Calculated properties

the reaction O2* → 2 O* on Ru(0001) precovered with 1.3 (Cp) per nm², 1.59 nm² cell
functional: r2SCAN+rVV10//rev-vdW-DF2
remark: the same calculation in rev-vdW-DF2 missed its lab check on clean surfaces' barriers; any barrier to entering the layer is left out
energy of the transition state relative to the gas-phase reactant: -2.30 eV

the reaction MoO2Br2* → MoO2Br* + Br* on Mo(110) precovered with 3.6 C2H5 per nm², 1.12 nm² cell
functional: optB88-vdW//rev-vdW-DF2
remark: the same calculation in rev-vdW-DF2 missed its lab check on clean surfaces' barriers; the barrier may be too high, as the path starts above the reactants' lowest state; the saddle has no imaginary mode on a rigid slab; the layer rearranges into a higher form than its reference, and a lower one may exist
energy of the transition state relative to the gas-phase reactant: -3.90 eV
energy of the transition state less that on the clean surface, both relative to the gas: 1.22 eV

reaction Al(N(CH3)2)2(iPr-amd)* → Al(N(CH3)2)2* + iPr-amd* on Al/Ni-terminated NiAl(110), iPr-amd: N,N'-diisopropylacetamidinate
functional: RPBE//rev-vdW-DF2
remark: the barrier may be too low, as DFT didn't follow the whole path
energy of the transition state relative to the gas-phase reactant: 1.47 eV

reaction Al(CH3)2I* → Al(CH3)I* + CH3* on Al-terminated γ-TiAl(110)
functional: RPBE//rev-vdW-DF2
remark: a reactant or product has no intact minimum
energy of the transition state relative to the gas-phase reactant: -0.52 eV

reaction Rh(C2H4)2(Cp)* → Rh(cyclo[CCHCHCHCH])(C2H4)2* + H* on Rh(111) precovered with 5.1 O per nm², A = 1.57 nm²
functional: RPBE//rev-vdW-DF2
remark: any barrier to entering the layer is left out
energy of the transition state relative to the gas-phase reactant: 0.82 eV

the reaction SiBrCl3* → SiBrCl2* + Cl* on Si-terminated NbSi2(10-12)
functional: RPBE//rev-vdW-DF2
energy of the transition state relative to the gas-phase reactant: 0.96 eV

H loss from H2O* to give OH* and H* on the Si-terminated (112) facet of tetragonal-phase MoSi2 already carrying 12.1 O adatoms per nm², A = 1.24 nm²
functional: optB88-vdW//rev-vdW-DF2
remark: the same calculation in rev-vdW-DF2 missed its lab check on clean surfaces' barriers; the layer has a lower arrangement that the search missed; the surface itself rearranges; may include a further rebuilding of the surface; any barrier to entering the layer is left out
energy of the transition state relative to the gas-phase reactant: -0.58 eV

decomposition of chemisorbed or physisorbed CH3Cl to surface-bound CH3 and Cl on Ni/Si-terminated NiSi(111)
functional: RPBE//rev-vdW-DF2
energy of the transition state relative to the gas-phase reactant: 0.58 eV

elementary step SiClI3* + * → SiI3* + Cl* on NiSi2(111) with Si termination
functional: RPBE//rev-vdW-DF2
remark: a lower path, on which other bonds change too, may exist
energy of the transition state relative to the gas-phase reactant: 1.05 eV

elementary step SiCl3N(CH3)2* + * → SiCl2N(CH3)2* + Cl* on CoSi2(111) with Si termination
functional: RPBE//rev-vdW-DF2
energy of the transition state relative to the gas-phase reactant: 1.69 eV

scission of SiCl2I2* into SiCl2I* and I* on Si-terminated MnP-type RhSi(011) (cell axes ordered b < a < c)
functional: RPBE//rev-vdW-DF2
energy of the transition state relative to the gas-phase reactant: 0.45 eV

reaction Ir(acac)3* → Ir(CH3C(O)CC(CH3)O)(acac)2* + H* on Ir(111) precovered with 3.7 NH per nm², 1.61 nm² cell, acac: acetylacetonate
functional: optB88-vdW//rev-vdW-DF2
remark: the same calculation in rev-vdW-DF2 missed its lab check on clean surfaces' barriers; the layer rearranges into a higher form than its reference, and a lower one may exist; the search may have missed a lower arrangement of the layer; any barrier to entering the layer is left out
energy of the transition state relative to the gas-phase reactant: -0.55 eV

elementary step SiHCl3* + * → SiHCl2* + Cl* on TaSi2(10-12) with Si termination
functional: RPBE//rev-vdW-DF2
remark: a lower path, on which other bonds change too, may exist
energy of the transition state relative to the gas-phase reactant: 0.86 eV

decomposition of chemisorbed or physisorbed AlF2I to surface-bound AlFI and F on Al/Co-terminated CoAl(110)
functional: RPBE//rev-vdW-DF2
energy of the transition state relative to the gas-phase reactant: -0.47 eV

formation of SiH2OC(CH3)(CHC(CH3)(O))* and H* from SiH3OC(CH3)(CHC(CH3)(O))* on the PtSi(011) surface terminated by Si atoms (axes chosen so that b < a < c)
functional: rev-vdW-DF2
remark: this method missed its lab check
energy of the transition state relative to the gas-phase reactant: -2.10 eV

Si3H8* dissociation to SiH3SiH2SiH2* + H* over the Ru/Si-terminated CsCl-type RuSi(110) slab
functional: rev-vdW-DF2
remark: this method missed its lab check; the surface itself rearranges; it probably has a faster way to split
energy of the transition state relative to the gas-phase reactant: -3.13 eV

the reaction Al(CH3)Cl2* → Al(CH3)Cl* + Cl* on Ni(111)
functional: rev-vdW-DF2
remark: this method missed its lab check
energy of the transition state relative to the gas-phase reactant: -1.77 eV

the reaction TiCl4* → TiCl3* + Cl* on Si-terminated C54-TiSi2(111) precovered with 5.9 Cl per nm², 1.36 nm² cell
functional: rev-vdW-DF2
remark: this method missed its lab check on clean surfaces' barriers; the surface itself rearranges
energy of the transition state relative to the gas-phase reactant: -0.02 eV
energy of the transition state less that on the clean surface, both relative to the gas: 0.50 eV

decomposition of chemisorbed or physisorbed SiCl3F to surface-bound SiCl3 and F on Co/Si-terminated CoSi(100)
functional: RPBE//rev-vdW-DF2
remark: DFT didn't follow the whole path
energy of the transition state relative to the gas-phase reactant: 0.75 eV

the reaction SiCl3N(C(CH3)(NCH3))(CH3)* → Me-amd* + SiCl3* on Si-terminated IrSi(011) (axes b < a < c), Me-amd: N,N'-dimethylacetamidinate
functional: optB88-vdW//rev-vdW-DF2
remark: the same calculation in rev-vdW-DF2 missed its lab check; only an estimate, as no saddle converged
energy of the transition state relative to the gas-phase reactant: -0.90 eV

Al(C2H5)3* dissociation to Al(C2H5)2* and C2H5* on the Al-terminated θ-CuAl2(001) surface at a precoverage of 4.1 C2H5 nm⁻², A = 1.46 nm²
functional: rev-vdW-DF2
remark: this method missed its lab check on clean surfaces' barriers; the layer rearranges into a higher form than its reference, and a lower one may exist; getting through the layer probably has a higher barrier
energy of the transition state relative to the gas-phase reactant: -0.44 eV

formation of Al(Me-amd)(C2H5)* and C2H5* from Al(Me-amd)(C2H5)2* at the Al/Sc-terminated (111) surface of Al3Sc, Me-amd: N,N'-dimethylacetamidinate
functional: RPBE//rev-vdW-DF2
energy of the transition state relative to the gas-phase reactant: 1.05 eV